Formula & Space group & System & Functional & Remark & Result \\
\hline
α-quartz SiO2 & P3221 & B on Si's site next to C on O's site, charge -1, spin 1, about C1 symmetry, nucleus: C with 1 B at 1.59 Å and 1 Si at 1.78 Å, part of the defect and with the most spin & r2SCAN on HSE06 geometries & in a test radical the isotropic part was over 25% off the all-electron value & carbon-13 contact hyperfine coupling 143 MHz; dipolar ¹³C hyperfine coupling constant T (A∥ = a$_{iso}$ + 2T) -37.2 MHz \\
a shorted capacitor of wurtzite Al0.67Sc0.33N (0001) between Mo(110) electrodes & - & 8 cation planes thick, ordered alloy with zigzag chains of the rarer cation, bcc Mo strained to fit the film, abrupt single-domain model, with 1 N added for each outermost cation at its top interface, polarized away from the top interface & r2SCAN+rVV10 & not checked against measurements; an electrode reconstructed & out-of-plane polarization at the film center normalized to the bulk value 96 % \\
germanium & - & Os$_{\mathrm{Ge}}$, M$_{tot}$ = 0 μ_B at q = 0, M$_{tot}$ = 1 μ_B at q = -1 & DD-r2SCAN & one charge would lose its carrier to a band; such values missed their lab check & E$_{abs}$ for electron photoemission to the conduction band from q = -1 (vertical) 0.05 eV; E$_{em}$ for hole capture at q = -1 (vertical, if radiative) 0.65 eV \\
gaseous SiH(NiPr2) & - & name: (diisopropylamido)hydridosilicon & binary-encounter-Bethe (BEB) theory on Hartree-Fock orbitals with an ωB97M-V threshold & not checked against measurements & ⟨σ$_{ion}$ v⟩ for Maxwellian electrons at kT_e = 2 eV 8e-16 m³/s; ⟨σ$_{ion}$ v⟩ for Maxwellian electrons at kT_e = 3 eV 5.2e-15 m³/s; ⟨σ$_{ion}$ v⟩ for Maxwellian electrons at kT_e = 5 eV 3e-14 m³/s; ⟨σ$_{ion}$ v⟩ for Maxwellian electrons at kT_e = 10 eV 1.5e-13 m³/s \\
elementary step CH$_{3}$O* + * → HCHO* + H* on θ-CuAl$_{2}$(001) with Al termination & - & - & rev-vdW-DF2 & - & stretched C-H bond length in the TS geometry (bond breaking) 1.53 Å; imaginary frequency of the transition state (magnitude, rigid slab) 1177 cm-1; total net Bader charge of the adsorbed species in the TS geometry -1.53 e; ZPE(TS) − ZPE(reactant state) -0.17 eV \\
the gas-phase ligand exchange Rh(CH2CHCH2)3 + Al(CH3)3 → Rh(CH2CHCH2)2(CH3) + Al(CH2CHCH2)(CH3)2 & - & - & transition-state theory with Eckart tunneling on r2SCAN-D4//ωB97X-D3(BJ) & not checked against measurements; part of the path wasn't followed, so the barrier may be higher; a lower saddle may exist & log₁₀ of the second-order rate constant (cm³ molecule⁻¹ s⁻¹) in the infinite-pressure limit at 100 °C -25.5; log₁₀ of the second-order rate constant (cm³ molecule⁻¹ s⁻¹) in the infinite-pressure limit at 200 °C -23.6; log₁₀ of the second-order rate constant (cm³ molecule⁻¹ s⁻¹) in the infinite-pressure limit at 300 °C -22.3; log₁₀ of the second-order rate constant (cm³ molecule⁻¹ s⁻¹) in the infinite-pressure limit at 400 °C -21.4 \\
an isolated pair of neutral Zr and Pd atoms & - & lowest electronic state found, relative to the separate atoms & scalar-relativistic PBE0 & not checked against measurements & V(r = 1.3 Å) 43.29 eV; V(r = 1.4 Å) 25.65 eV; V(r = 1.5 Å) 14.53 eV; V(r = 1.6 Å) 7.559 eV; V(r = 1.8 Å) 0.568 eV; V(r = 2 Å) -1.964 eV \\
amorphous La2Si2O7 & - & reaction Si-O + H2O → Si-OH + H-O of one molecule with one Si-O bond, at one 1.64 Å bond picked as typical, with the attacked Si bonded to 4 O, and the leaving O to 1 Si and 2 La at angles of 95° and 118° to the bond & r2SCAN+rVV10 & not checked against measurements; a learned potential made the glass; other bonds change too; the search is unsure in glasses with a metal & pre-reactive complex energy relative to the separated reactants (free molecule and empty glass) -0.36 eV \\
H⁺ release by C$_{5}$H$_{6}$N⁺ in water to form its conjugate base C$_{5}$H$_{5}$N & - & ligand, in any protonation state: pyridine & r2SCAN-D4/SMD//B3LYP-D4 with no outer waters and a literature proton hydration energy & the same calculation in ωB97M-V/SMD missed its lab check; the method's mean absolute error on like measurements is 3.4 log units & acid dissociation constant (pKa) at 25 °C 5.1 \\
isolated slab with 4 metal-atom layers built from bulk ferroelectric Pca21 Hf$_{0.5}$Zr$_{0.5}$O$_{2}$ in the (101) orientation & - & c-axis polarization, plane-by-plane Hf/Zr alternation, 1×2 surface supercell, 1 extra O²⁻ on the positive surface and as many missing from the negative surface per 74 Å² & one-shot HSE06 on r2SCAN+rVV10 orbitals and geometries & not checked against measurements & polymorph energy of the bulk from which the slab was cut, measured from the monoclinic (P21/c) bulk 66.1 meV per cation \\
the reactant complex of the gas-phase protolysis RuCl4 + CH3OH → Ru(CH3O)Cl3 + HCl & - & singlet & ωB97M-V//ωB97X-D3(BJ) & not checked against measurements; a ground state's spin is unsure & 298 K enthalpy referenced to the isolated reactants -67.8 kJ/mol \\
monoclinic hafnium oxide & - & Ni$_{\mathrm{Hf}}$, charge 0, spin 1, about C1 symmetry, nucleus: Ni with 6 O at 1.86 to 2.18 Å, part of the defect and with the most spin & HSE06 & transition-metal guests' couplings missed their lab check; the ground state is unsure; much of the isotropic part may be the PAW potential's error; the orbital term is left out, and may be large & ⁶¹Ni isotropic hyperfine coupling constant a$_{iso}$ 22.2 MHz \\
Ir(111)-(2×2)-O (θ = 1/4, fcc sites) & - & O atom (bonded to H and C, and to Ir of the surface) of intact adsorbed CF3COOH, θ = 0.98 nm⁻² & RPBE ΔSCF on r2SCAN+rVV10 geometries & its lab check passed, but had no case like this; at best metastable, as a reacted form is lower; a bond of the surface opens & Fermi-referenced O 1s XPS binding energy calibrated to a single measured peak 531.47 eV \\
zircon-type ZrSiO$_{4}$ & - & V$_{\mathrm{Si}}$, charge -3, spin 1/2, about Cs symmetry, nucleus: O with 2 Zr at 2.06 to 2.15 Å and 1 O at 2.23 Å, with the most spin & HSE06 & this charge is never the stable one & ¹⁷O A$_{iso}$ -63.9 MHz; anisotropic part b of the ¹⁷O hyperfine interaction (A∥ = a$_{iso}$ + 2b) -130 MHz; ¹⁷O NQCC -14.7 MHz; electric field gradient asymmetry parameter 0.24; net spin within the atom's Voronoi cell 0.875 electrons; s-orbital spin population in the atom's PAW sphere 0.014 electrons \\
gaseous CoCl2(NHMe2) & - & name: dichloro(dimethylamine)cobalt & ωB97X-D3(BJ) & - & Co Hirshfeld charge 0.34 e; charge on each chlorine atom by Hirshfeld partitioning -0.32 e; Hirshfeld charge on the dimethylamine ligand 0.30 e; spin population (Hirshfeld) of the cobalt atom 2.68; Hirshfeld spin density on each chlorine atom 0.11; Hirshfeld spin population on the dimethylamine ligand 0.09 \\
non-crystalline Ga-Zn oxide of metal composition Ga:Zn = 5:1 & - & O atom (neighbours Ga at 1.84 Å (which has 4 O), Ga at 1.87 Å (5 O), Ga at 1.94 Å (3 O); 2.93 Å from the defect) at an O vacancy (charge +1; the missing O was bonded to 3 Ga; nearest metals Ga at 1.6 Å, Ga at 2.0 Å, Ga at 2.1 Å, Zn at 3.1 Å and Ga at 3.1 Å) & r2SCAN & not checked against measurements; a learned potential made the glass; this form is never the stable one in HSE06 & isotropic ¹⁷O hyperfine constant a$_{iso}$ -82.0 MHz; smallest-magnitude ¹⁷O A-tensor principal component -73.0 MHz; oxygen-17 principal hyperfine parameter A of intermediate magnitude -73.0 MHz; largest-magnitude principal value of the ¹⁷O hyperfine tensor -99.0 MHz \\
tetragonal titanium trialuminide & #139 & Ge$_{\mathrm{Al}}$, most favorable crystallographically distinct site, rich conditions limited only by the pure elements or spontaneous vacancies, no other intermetallics or compounds included & PBEsol on r2SCAN geometries & not checked against measurements & defect formation energy of dissolved Ge, Ti-rich chemical potentials, bulk Ge reference -0.82 eV; defect formation energy of dissolved Ge, Al-rich chemical potentials, bulk Ge reference -0.28 eV \\
the gas-phase reaction WOCl4(NHMe2) → WOCl4 + HNMe2 & - & - & a collision-limit estimate on ωB97M-V//PBE0-D3(BJ) & not checked against measurements & log10 of an upper bound on the high-pressure rate constant in s⁻¹ at 200 °C 7.4; log10 of an upper bound on the high-pressure rate constant in s⁻¹ at 300 °C 9.3; log10 of an upper bound on the high-pressure rate constant in s⁻¹ at 400 °C 10.7 \\
INT2 for Si–O bond cleavage in Si(OSiH$_{3}$)(OH)$_{2}$-OSiH$_{3}$ (SiO$_{2}$ cluster model) by aqueous HF$_{2}$⁻ & - & 3 further explicit waters, etchant at 1 mol/L, associative path; at this point: adduct & B3LYP-D4/C-PCM & - & Si(central)–O(leaving) bond length 2.007 Å; d(Si–F) of the new bond 1.686 Å; entering group–reaction centre–leaving group bond angle 177 ° \\
In-doped wurtzite AlN with In on 8.33% of cation sites & - & film orientation (0001), biaxial strain +3%, one Al$_{44}$In$_{4}$N$_{48}$ SQS, switching path: uniform, via layered hexagonal & r2SCAN+rVV10 & not checked against measurements & energy barrier to polarisation reversal, ΔE$_{b}$ 258.9 meV per formula unit; total energy change on polarization reversal with the dopant configuration frozen 0.1 meV per formula unit; P$_{sp}$ (half the switching charge along c) 118.8 μC cm⁻² \\
bare α-Al2O3(0001) & - & surface Al atom (bonded to 3 O, and to O of the adsorbate; 0.3 Å above the adsorbate-free surface's top heavy atom) beside intact adsorbed EtOH, coverage 0.73 per nm² & r2SCAN ΔSCF on r2SCAN+rVV10 geometries & - & Al 2p3/2 CLS relative to the substrate component -0.09 eV; Al 2p3/2 core-level shift excluding final-state screening, relative to the same line of the substrate -0.53 eV; final-state component of the Al 2p3/2 CLS (referenced to the substrate line) 0.44 eV \\
gaseous AlH2F⁺ & - & doublet, cation of: fluorodihydridoaluminium & ωB97X-D3(BJ) & - & max. Hirshfeld spin on any one H atom 0.70; spin population (Hirshfeld) of the fluorine atom 0.03 \\
cymene adsorbed on Ru(10-11) & - & cymene: p-cymene & detailed balance with unit sticking on rev-vdW-DF2 & this method missed its lab check on binding energies & common logarithm of the desorption rate coefficient k$_{des}$ in s⁻¹ at 200 °C -12.6; common logarithm of the desorption rate coefficient k$_{des}$ in s⁻¹ at 300 °C -7.1; common logarithm of the desorption rate coefficient k$_{des}$ in s⁻¹ at 400 °C -3.2 \\
HfO$_{2}$ with the monoclinic P21/c structure and dual cation substitution by Ba (3.12%) and Nb (6.25%) & - & stress-free, Hf$_{29}$Nb$_{2}$BaO$_{64}$ SQS supercell, one configuration & r2SCAN & - & mean static relative permittivity at constant strain 19.7; lowest principal clamped static permittivity ε^S 15.7; intermediate principal value of the clamped static dielectric tensor 20.9; largest principal static dielectric constant at fixed strain 22.5 \\
an O vacancy near the interface of SiO2 on Si3N4 & - & 2.6 Å into the amorphous SiO2 from interface 2, at a site bonded to 2 Si & HISS & one site in one model; a metastable level in HSE06; the same calculation in HSE06 missed its lab check & (+1/0) charge transition level above the a-Si$_{3}$N$_{4}$ VBM 0.56 eV \\
aqueous cleavage of the Zn-O bond of Zn(OH)(H2O)2-OZn(OH)(H2O)2 (a cluster model of an oxide of In, Ga, Zn or Sn, such as IGZO or ITO) by acetic acid & - & pathway with the entering group first bound to the metal, at 1 M etchant with 3 more explicit waters & r2SCAN-D4/SMD//B3LYP-D4 & this method missed its lab check; the metal has fewer neighbors than in many solids, so may react far more easily than its film; the metal may hold too few waters; ωB97M-V's barriers on metals are below measured ones; forms with a further bridge, which can be much lower, were left out & maximum Gibbs energy rise from the reactants or any minimum to a later transition state at 25 °C 28.4 kJ/mol; log10 of the Eyring rate constant per bond (s⁻¹) at 25 °C and 1 M etchant 7.8 \\
reaction Ir(C2H5)(CO)3* + H* → Ir(CO)3* + C2H6* on IrAl(110) & - & - & non-spin-polarized r2SCAN+rVV10//rev-vdW-DF2 & the same calculation in rev-vdW-DF2 missed its lab check; these minima needn't be the lowest & forward reaction barrier relative to the local minimum directly before the TS 0.438 eV; reverse E$_{a}$ from the product-side minimum next to the TS 1.053 eV \\
free pair of neutral sulfur and silver atoms & - & lowest-energy state found, zero impact parameter, as a function of c.m. collision energy & scalar-relativistic CCSD(T) & not checked against measurements & minimum approach distance at an energy of 1000 eV 0.556 Å; minimum approach distance at an energy of 3000 eV 0.3796 Å \\
ZrF$_{3}$(C$_{2}$H$_{4}$)⁺ + F + 2e⁻ channel in electron ionization of gaseous ZrF$_{4}$(C$_{2}$H$_{4}$) & - & - & PBE0-D3(BJ)//ωB97X-D3(BJ) & not checked against measurements & thermochemical threshold at 0 K 12.93 eV \\
Sc-doped wurtzite GaN with Sc on 16.7% of cation sites & - & (0001) thin film, +1% epitaxial strain, one Ga$_{40}$Sc$_{8}$N$_{48}$ SQS supercell, lowest unconstrained path found for ferroelectric switching of 48 f.u. & r2SCAN+rVV10 & not checked against measurements & energy barrier to polarisation reversal, ΔE$_{b}$ 99.1 meV per formula unit \\
aqueous-phase [HfF$_{5}$(H$_{2}$O)$_{2}$]− & - & spin singlet, pentagonal-bipyramidal coordination & B3LYP-D4/C-PCM with 12 explicit outer waters & - & average first-shell Hf–F distance 2.056 Å; Hf–water bond distance (avg.) 2.253 Å; H-bond count with outer waters (solute as donor) 4; hydrogen-bond number N$_{HB}$ (donor: outer waters, acceptor: solute) 7 \\
cubic scandium trialuminide & #221 & C$_{\mathrm{i}}$, energetically preferred site, C with 4 Al and 2 Sc neighbors & r2SCAN & - & Bader charge on C -3.15 e; V$_{Bader}$(C) 18.0 Å^3 \\